ωB97M-V//ωB97X-D3(BJ) predicts that SiHF3 + BH3 → SiH2F2 + BH2F (gas-phase ligand exchange) has a quantum tunnelling correction factor at 100 °C from the Eckart model for the highest transition state of 1, a quantum tunnelling correction factor at 200 °C from the Eckart model for the highest transition state of 1, a quantum tunnelling correction factor at 300 °C from the Eckart model for the highest transition state of 1 and a quantum tunnelling correction factor at 400 °C from the Eckart model for the highest transition state of 1. ωB97M-V//ωB97X-D3(BJ) gives the gas-phase conversion of the N,N'-dimethylacetamidinate complex Rh(Me-amd)(CO)2 to RhH(Me-amd)(OH)(CO)2 by oxidative addition of H2O (Me-amd: N,N'-dimethylacetamidinate) a quantum tunnelling correction factor at 100 °C from the Eckart model for the highest transition state of 3.1, a quantum tunnelling correction factor at 200 °C from the Eckart model for the highest transition state of 1.9, a quantum tunnelling correction factor at 300 °C from the Eckart model for the highest transition state of 1.5 and a quantum tunnelling correction factor at 400 °C from the Eckart model for the highest transition state of 1.4. ωB97M-V//ωB97X-D3(BJ) gives the gas-phase protolysis Pt(CH3)3Cp + N2H4 → Pt(NH2NH)(CH3)2Cp + CH4 a quantum tunnelling correction factor at 100 °C from the Eckart model for the highest transition state of 8.8, a quantum tunnelling correction factor at 200 °C from the Eckart model for the highest transition state of 3.1, a quantum tunnelling correction factor at 300 °C from the Eckart model for the highest transition state of 2 and a quantum tunnelling correction factor at 400 °C from the Eckart model for the highest transition state of 1.7. ωB97M-V//ωB97X-D3(BJ) gives the gas-phase protolysis AlH(CH3)I + HI → AlHI2 + CH4 a quantum tunnelling correction factor at 100 °C from the Eckart model for the highest transition state of 1.4, a quantum tunnelling correction factor at 200 °C from the Eckart model for the highest transition state of 1.3, a quantum tunnelling correction factor at 300 °C from the Eckart model for the highest transition state of 1.2 and a quantum tunnelling correction factor at 400 °C from the Eckart model for the highest transition state of 1.1. ωB97M-V//ωB97X-D3(BJ) gives the gas-phase proton-transfer reaction HfF4 + PH3 → Hf(PH2)F3 + HF a quantum tunnelling correction factor at 100 °C from the Eckart model for the highest transition state of 1, a quantum tunnelling correction factor at 200 °C from the Eckart model for the highest transition state of 1, a quantum tunnelling correction factor at 300 °C from the Eckart model for the highest transition state of 1 and a quantum tunnelling correction factor at 400 °C from the Eckart model for the highest transition state of 1. ωB97M-V//ωB97X-D3(BJ) predicts that the gas-phase proton-transfer reaction MoO2Br2 + CH3SH → MoO2(CH3S)Br + HBr has a quantum tunnelling correction factor at 100 °C from the Eckart model for the highest transition state of 1.1, a quantum tunnelling correction factor at 200 °C from the Eckart model for the highest transition state of 1, a quantum tunnelling correction factor at 300 °C from the Eckart model for the highest transition state of 1 and a quantum tunnelling correction factor at 400 °C from the Eckart model for the highest transition state of 1. ωB97M-V//ωB97X-D3(BJ) predicts that the gas-phase proton-transfer reaction RhF6 + CH3OH → Rh(CH3O)F5 + HF (remark: a structure keeps a stray imaginary mode) has an Eckart transmission coefficient κ of the highest transition state at 100 °C on the quartet path of 1, an Eckart transmission coefficient κ of the highest transition state at 200 °C on the quartet path of 1, an Eckart transmission coefficient κ of the highest transition state at 300 °C on the quartet path of 1 and an Eckart transmission coefficient κ of the highest transition state at 400 °C on the quartet path of 1. ωB97M-V//ωB97X-D3(BJ) predicts that the gas-phase reaction HfCp2Cl2 + cyclo[CH2SiH2CH2SiH2] → Hf(CH2SiH2CH2SiH2(cyclo[CHCHCHCHCH]))CpCl2 (second reactant: a molecular model of a carbosilane ring of two Si; surface modeled: a low-k organosilicate) (remark: another of the model's groups binds in the highest saddle, which may lie too low) has a quantum tunnelling correction factor at 100 °C from the Eckart model for the highest transition state of 1, a quantum tunnelling correction factor at 200 °C from the Eckart model for the highest transition state of 1, a quantum tunnelling correction factor at 300 °C from the Eckart model for the highest transition state of 1 and a quantum tunnelling correction factor at 400 °C from the Eckart model for the highest transition state of 1.